r2SCAN shifted to the HSE06 gap run on KNa2CuH4 (space group I-4) finished: n_⊥c (λ = 589 nm) = 2.01, refractive index at 589 nm for light polarized along c = 2.05
r2SCAN+U shifted to the HSE06 gap run on AcMo₃(BO₃)₄ (space group No. 155) finished: n_⊥c (λ = 589 nm) = 2.02, refractive index at 589 nm for light polarized along c = 1.94
r2SCAN shifted to the HSE06 gap + spin-orbit coupling run on KIF6 (space group R-3) finished: n_⊥c (λ = 589 nm) = 1.72, refractive index at 589 nm for light polarized along c = 1.74
r2SCAN+rVV10 shifted to the HSE06 gap run on cesium thulium zinc telluride (CsTmZnTe₃) (space group No. 63) finished: RI at 589 nm (along a) = 2.89, refractive index along the b axis at 589 nm = 2.60, refractive index at 589 nm for light polarized along c = 2.85
r2SCAN shifted to the HSE06 gap run on SnP4O12 (space group Pbcn) finished: RI at 589 nm (along a) = 1.56, refractive index along the b axis at 589 nm = 1.56, refractive index at 589 nm for light polarized along c = 1.59
r2SCAN+rVV10 shifted to the HSE06 gap run on lead gallium protactinium bromide (PbGa₂PaBr₈) (space group No. 10) finished: real part of the refractive index at 589 nm with the electric field 43° off the a axis = 1.97, refractive index along the b axis at 589 nm = 2.03, refractive index at 45° from [001] at a wavelength of 589 nm = 2.10
r2SCAN+U shifted to the HSE06 gap run on Ni₅Cr(PO₄)₆ (space group No. 146) finished: n_⊥c (λ = 589 nm) = 0.99, refractive index at 589 nm for light polarized along c = 1.00
r2SCAN shifted to the HSE06 gap run on KEr(SeO₄)₂ (space group No. 147) finished: n_⊥c (λ = 589 nm) = 1.64, refractive index at 589 nm for light polarized along c = 1.67
r2SCAN shifted to the HSE06 gap run on Be₄H₇Cl (space group No. 31) finished: RI at 589 nm (along a) = 1.73, refractive index along the b axis at 589 nm = 1.72, refractive index at 589 nm for light polarized along c = 1.71
r2SCAN shifted to the HSE06 gap run on GdBi2O4At (space group P4/mmm) finished: n_⊥c (λ = 589 nm) = 2.94, refractive index at 589 nm for light polarized along c = 2.66
r2SCAN shifted to the HSE06 gap run on La2NBr2F (space group Ibam) finished: RI at 589 nm (along a) = 2.15, refractive index along the b axis at 589 nm = 2.17, refractive index at 589 nm for light polarized along c = 2.22
r2SCAN shifted to the HSE06 gap run on sodium europium fluoride (Na₃EuF₇) (space group No. 8) finished: refractive index along the b axis at 589 nm = 1.26, real part of the refractive index at 589 nm with the electric field 6° off the a axis = 1.04, refractive index at 589 nm approximately along c* = 1.25
r2SCAN+rVV10 shifted to the HSE06 gap run on cadmium technetium chloride (CdTcCl₆) (space group No. 162) finished: n_⊥c (λ = 589 nm) = 2.02, refractive index at 589 nm for light polarized along c = 2.14
r2SCAN shifted to the HSE06 gap run on manganese iridium sulfide (Mn₂IrS₄) (space group No. 91) finished: n_⊥c (λ = 589 nm) = 3.58, refractive index at 589 nm for light polarized along c = 3.79
r2SCAN+rVV10 shifted to the HSE06 gap run on Na₂In₂Te₃Se (space group No. 5) finished: refractive index along the b axis at 589 nm = 2.70, real part of the refractive index at 589 nm with the electric field 13° off the a axis = 2.72, refractive index at 19° from [001] at a wavelength of 589 nm = 2.73
r2SCAN+rVV10 shifted to the HSE06 gap run on C₆H₆CuIN₂O (space group No. 14) finished: refractive index along the b axis at 589 nm = 1.81, refractive index at 30° from [001] at a wavelength of 589 nm = 2.03, real part of the refractive index at 589 nm with the electric field 12° off the a axis = 2.05
r2SCAN+rVV10 shifted to the HSE06 gap run on BiSbTe₃ (space group No. 10) finished: refractive index along the b axis at 589 nm = 5.97, RI at 589 nm (along a) = 5.80, RI (λ = 589 nm, ⊥ ab plane) = 7.69
r2SCAN shifted to the HSE06 gap + spin-orbit coupling run on cesium lead fluoride (Cs₃Pb₂F₇) (space group No. 139) finished: n_⊥c (λ = 589 nm) = 1.72, refractive index at 589 nm for light polarized along c = 1.70
r2SCAN+U shifted to the HSE06 gap run on gallium molybdenum oxide (GaMoO₄) (space group No. 109) finished: n_⊥c (λ = 589 nm) = 2.63, refractive index at 589 nm for light polarized along c = 2.55
r2SCAN shifted to the HSE06 gap run on silver fluoborate (AgBF₄) (space group No. 63) finished: RI at 589 nm (along a) = 1.44, refractive index along the b axis at 589 nm = 1.45, refractive index at 589 nm for light polarized along c = 1.44
r2SCAN shifted to the HSE06 gap run on yttrium aluminum vanadium sulfide (Y₃AlVS₇) (space group No. 173) finished: n_⊥c (λ = 589 nm) = 2.61, refractive index at 589 nm for light polarized along c = 2.66
r2SCAN shifted to the HSE06 gap run on NaDySiO₄ (space group No. 62) finished: RI at 589 nm (along a) = 1.70, refractive index along the b axis at 589 nm = 1.68, refractive index at 589 nm for light polarized along c = 1.67
r2SCAN shifted to the HSE06 gap run on rubidium cobalt rhodium sulfide (Rb₂CoRh₂S₄) (space group No. 69) finished: RI at 589 nm (along a) = 2.86, refractive index along the b axis at 589 nm = 2.30, refractive index at 589 nm for light polarized along c = 2.57
r2SCAN shifted to the HSE06 gap run on rubidium calcium cerium oxide (Rb₂CaCeO₄) (space group No. 10) finished: refractive index at 39° from [001] at a wavelength of 589 nm = 1.81, refractive index along the b axis at 589 nm = 1.90, real part of the refractive index at 589 nm with the electric field 21° off the a axis = 1.96
r2SCAN+rVV10 shifted to the HSE06 gap run on strontium copper chloride (Sr₂CuCl₆) (space group No. 14) finished: refractive index along the b axis at 589 nm = 1.79, real part of the refractive index at 589 nm with the electric field 21° off the a axis = 1.83, refractive index at 13° from [001] at a wavelength of 589 nm = 1.90
r2SCAN shifted to the HSE06 gap run on magnesium aluminum nitride (Mg₃Al₂N₄) (space group No. 15) finished: refractive index along the b axis at 589 nm = 2.07, refractive index at 3° from [001] at a wavelength of 589 nm = 2.12, refractive index n for 589 nm light polarised nearly normal to the b–c plane = 2.13
r2SCAN shifted to the HSE06 gap run on Pb₃Zn₃WO₆(PO₄)₂ (space group No. 150) finished: n_⊥c (λ = 589 nm) = 2.06, refractive index at 589 nm for light polarized along c = 2.04
r2SCAN shifted to the HSE06 gap run on CrB₂O₆ (space group No. 72) finished: RI at 589 nm (along a) = 2.12, refractive index along the b axis at 589 nm = 2.40, refractive index at 589 nm for light polarized along c = 2.53
r2SCAN shifted to the HSE06 gap run on Ag3IrF7 (space group Cm) finished: refractive index at 589 nm for light polarized along c = 1.96, refractive index along the b axis at 589 nm = 2.24, index of refraction for 589 nm light polarized perpendicular to the bc-plane = 2.45
r2SCAN+rVV10 shifted to the HSE06 gap run on zinc fluoride (ZnF₆) (space group No. 2) finished: refractive index at 589 nm in a direction 11° from the b axis = 1.36, real part of the refractive index at 589 nm with the electric field 19° off the a axis = 1.39, refractive index at 30° from [001] at a wavelength of 589 nm = 2.05
r2SCAN+rVV10 shifted to the HSE06 gap run on rubidium potassium niobium bromide (RbKNbBr₆) (space group No. 163) finished: n_⊥c (λ = 589 nm) = 1.85, refractive index at 589 nm for light polarized along c = 1.84
r2SCAN shifted to the HSE06 gap run on niobium chloride (Nb₃Cl₇) (space group No. 64) finished: RI at 589 nm (along a) = 2.08, refractive index along the b axis at 589 nm = 2.00, refractive index at 589 nm for light polarized along c = 2.18